{"formula": "SiO2 (amorphous)", "case": "reaction Si-O + H2S → Si-SH + H-O of one molecule with one Si-O bond, at one 1.64 Å bond picked for a low product, with the attacked Si bonded to 4 O, and the leaving O to 2 Si at an angle of 128° to the bond", "xc": "r2SCAN+rVV10", "remark": "barely checked against measurements; a learned potential made the glass; probably about 0.2 eV too low, to judge by coupled cluster on molecules", "energy of the transition state with respect to the separated reactants (free molecule and glass) [eV]": 1.07, "energy barrier relative to the most stable pre-reaction complex at the bond [eV]": 1.47}
{"formula": "bare ruthenium(0001)", "case": "reaction Hf(MeCp)2Me(OMe) → Hf(MeCp)2(OMe)* + Me* (Hf(MeCp)2Me(OMe) = methoxo(methyl)bis(methylcyclopentadienyl)hafnium) at a full inhibitor layer of acetylacetone (enol) (bound by Hacac → C5H7O2* + ½ H2; 2.5 per nm²), 1.57 nm² cell", "xc": "optB88-vdW//r2SCAN+rVV10", "remark": "not checked against measurements; from a constrained structure, not a true saddle", "apparent activation energy relative to the separated reactants [eV]": -0.06, "activation energy Ea referenced to the adsorbed state [eV]": 1.14, "change in transition-state energy on inhibition, inhibited minus uninhibited, most favourable site on each surface [eV]": 1.25}
{"formula": "bare tungsten(110)", "case": "reaction [C4H9N]H* + HfCl4 → [C4H9N]HfCl3* + HCl at a full inhibitor layer of butylamine (bound by BuNH2 → C4H10N* + ½ H2; 6.1 per nm²), 1.48 nm² cell", "xc": "r2SCAN+rVV10", "remark": "not checked against measurements; from a constrained structure, not a true saddle", "apparent activation energy relative to the separated reactants [eV]": 3.92, "activation energy Ea referenced to the adsorbed state [eV]": 4.26}
{"formula": "a-Si3N4 with 4.3 NH2/nm² and 4.3 NH/nm²", "case": "reaction [C2H3O2]* + Mo(NMe2)4 → NMe2* + [C2H3O2]Mo(NMe2)3 (Mo(NMe2)4 = tetrakis(dimethylamido)molybdenum) at a full inhibitor layer of acetic acid (bound by AcOH + NH2* → C2H3O2* + NH3; 4.3 per nm²), 1.16 nm² cell", "xc": "r2SCAN+rVV10", "remark": "not checked against measurements; its edge-sharing tetrahedra may be unusually reactive; one patch of a glass that a learned potential made; the slab has a lower form", "apparent activation energy relative to the separated reactants [eV]": 1.70, "activation energy Ea referenced to the adsorbed state [eV]": 2.39, "ΔEr for forming the adsorbed products from the non-interacting reactants [eV]": -0.38, "reaction energy including product desorption, relative to the separated reactants [eV]": 0.34}